DFT results

We ran r2SCAN on r2SCAN+rVV10 geometries on the reaction Si-O + NH3 → Si-NH2 + H-O of one molecule with one Si-O bond in SiO2 (amorphous) (lowest value found among bonds of this type) (remark: barely checked against measurements; a learned potential made the glass; probably about 0.2 eV too low, to judge by coupled cluster on molecules) and found that its E(TS) − E(free molecule) − E(empty glass) is 0.48 eV.